Computed values

Formula; Symmetry; Case; Theory; Result
ScAl; Pm-3m; Cr migration by the vacancy mechanism, on Al's site, paired with a vacancy of Al; r2SCAN meta-GGA; "Bader charge of Cr (at the transition state) -1.02 e; magnetic moment of Cr (at the transition state) 3.48 μB; relaxation volume (at the transition state) 9.7 Å³; shortest Cr-Sc distance (at the transition state) 2.86 Å; shortest Cr-Al distance (at the transition state) 3.12 Å"
one Cr atom on unsupported 1H-MoS2 monolayer at 2% biaxial tensile strain with a closest pair of S vacancies split between the two faces; -; at its final position after adsorption; r²SCAN+rVV10; "Bader charge of Cr 0.73 e; Hirshfeld moment of Cr 4.18 μB; net spin moment 4 μB; shortest Cr-Mo distance 2.70 Å"
zirconium(IV) carbide; Fm-3m, #225; diffusion of interstitial Cr; r2SCAN meta-GGA; "Bader charge of Cr (at the transition state) 0.77 e; magnetic moment of Cr (at the transition state) 0 μB; relaxation volume (at the transition state) 18.9 Å³; shortest Cr-C distance (at the transition state) 1.84 Å; shortest Cr-Zr distance (at the transition state) 2.10 Å"